{"compound": "AuPdZn", "space_group": "#107", "method": "PBEsol", "bulk modulus K [GPa]": 166}
{"compound": "As3Ga5PSb", "space_group": "#44", "method": "PET-MAD-S 1.6+D3(BJ) (machine-learned potential)", "bulk modulus K [GPa]": 65}
{"compound": "Al2B6Mg", "space_group": "#166", "method": "r²SCAN", "bulk modulus K [GPa]": 189}
{"compound": "LiNb3O8", "space_group": "#15", "method": "PBEsol", "bulk modulus K [GPa]": 103}
{"compound": "CsIrS2", "space_group": "R-3m", "method": "PBEsol", "bulk modulus K [GPa]": 78}
{"compound": "AlMg5Pd", "space_group": "#123", "method": "PBEsol", "bulk modulus K [GPa]": 54}
{"compound": "BaPbSr2Te4", "space_group": "#10", "method": "PBEsol", "bulk modulus K [GPa]": 36}
{"compound": "Cd3STe3Zn", "space_group": "#160", "method": "Stillinger-Weber (force field)", "bulk modulus K [GPa]": 49}
{"compound": "RbScSe2", "space_group": "#166", "method": "SevenNet-l3i5 (machine-learned potential)", "bulk modulus K [GPa]": 37}
{"compound": "beta-Ga2O3", "space_group": "#12", "method": "PBEsol", "bulk modulus K [GPa]": 169, "measured": "bulk modulus = 202 GPa (β)"}
{"compound": "Cu2MgZn3", "space_group": "#191", "method": "PET-OMAD-S (machine-learned potential)", "bulk modulus K [GPa]": 94}
{"compound": "Mg2Sc2N2SO", "space_group": "I4/mmm", "method": "MACE-MPA-0 (machine-learned potential)", "bulk modulus K [GPa]": 163}
{"compound": "Cu2Ta", "space_group": "#69", "method": "EAM (force field)", "remark": "doubtful: it relaxed to a cell whose proportions differ from the given one's by over 8%", "bulk modulus K [GPa]": 118}
{"compound": "Cl2I4SnZr", "space_group": "#2", "method": "HSE06", "bulk modulus K [GPa]": 11}
{"compound": "Al2GaN4Sc", "space_group": "#111", "method": "PBEsol", "bulk modulus K [GPa]": 180}
{"compound": "Li2Se3Si", "space_group": "#44", "method": "SevenNet-0 (machine-learned potential)", "bulk modulus K [GPa]": 27}